First-principles data

[transition-state theory on rev-vdW-DF2//r2SCAN+rVV10] amorphous SiO₂ with a surface OH concentration of 4.1 per nm², reaction O-SiH2(NHtBu)* + H2O → O-SiH2(OH)* + tBuNH2 (co-reactant's ligand exchange; following O-H* + SiH2(NHtBu)2 → O-SiH2(NHtBu)* + tBuNH2; the grafted Si is bonded to one O of the surface), 1.45 nm² slab cell (remark: r2SCAN+rVV10 missed its lab check on barriers; a higher saddle may lie on the way; one patch of a glass that a learned potential made): log10 of the reaction rate per free site in s⁻¹ from the gas at 1 Torr and 200 °C = 4.8, log10 of the reaction rate per free site in s⁻¹ from the gas at 1 Torr and 300 °C = 4.5, log10 of the reaction rate per free site in s⁻¹ from the gas at 1 Torr and 400 °C = 4.3, lg(k/s⁻¹), adsorbed state → TS, at 100 °C = 10.7, lg(k/s⁻¹), adsorbed state → TS, at 200 °C = 11.2, lg(k/s⁻¹), adsorbed state → TS, at 300 °C = 11.5
[transition-state theory on rev-vdW-DF2//r2SCAN+rVV10] F-terminated Si(110) (one F per surface Si atom), etch step (*Si)(*SiF)2SiF + HF(g) → (*SiF)2SiF2 + *SiH (HF breaking the Si-Si back bond), periodic slab with a lateral area of 1.25 nm² (remark: r2SCAN+rVV10 missed its lab check on barriers): log10 of the reaction rate per free site in s⁻¹ from the gas phase at 1 Torr and 25 °C = -19.9, log10 of the reaction rate per free site in s⁻¹ from the gas phase at 1 Torr and 250 °C = -10.0, log10 of the reaction rate per free site in s⁻¹ from the gas phase at 1 Torr and 600 °C = -4.6, log₁₀[k(25 °C)/s⁻¹] for reaction from the adsorbed complex = -13.9, log₁₀[k(250 °C)/s⁻¹] for reaction from the adsorbed complex = -2.8
[transition-state theory on HSE06-D3(BJ)//r2SCAN+rVV10] H-terminated Si₀.₅Ge₀.₅(100)-(2×1) with one H per dimer atom, etch step (*Ge)(*GeH)(*Si)SiH + HF(g) → (*Ge)(*GeH)SiHF + *SiH (HF breaking the Si-Si back bond), central Si, starting bonds to H/Si/Ge/Ge = 1.49/2.36/2.40/2.45 Å, dissociation of the 2.36 Å bond, 1.22 nm² per cell (remark: r2SCAN+rVV10 missed its lab check on barriers; one random arrangement of the alloy): log10 of the reaction rate per free site in s⁻¹ from the gas phase at 1 Torr and 25 °C = -22.4, log10 of the reaction rate per free site in s⁻¹ from the gas phase at 1 Torr and 250 °C = -11.4, log10 of the reaction rate per free site in s⁻¹ from the gas phase at 1 Torr and 600 °C = -5.4, log₁₀[k(25 °C)/s⁻¹] for reaction from the adsorbed complex = -16.1, log₁₀[k(250 °C)/s⁻¹] for reaction from the adsorbed complex = -4.0